Calculated properties

We ran LAK ΔSCF on r2SCAN geometries on an O atom (neighbours Ga at 1.88 Å (which has 4 O), In at 2.07 Å (5 O), In at 2.12 Å (5 O); 2.76 Å from the defect) at an O vacancy holding one H (charge +1; as H on metal; the missing O was bonded to 2 Ga and 1 Zn; nearest metals Zn at 2.0 Å, Ga at 2.5 Å, Ga at 3.3 Å, In at 3.6 Å and In at 3.7 Å) in low-density a-InGaZnO4 model with ρ = 4.75 g·cm⁻³ (remark: not checked against measurements; a learned potential made the glass; includes a lasting rearrangement of the glass; without the cell's charged background, about 0.2 eV higher per unit of positive charge) and found that its O 1s chemical shift in binding energy, referenced to the average of all O sites in the defect-free film is 0.12 eV.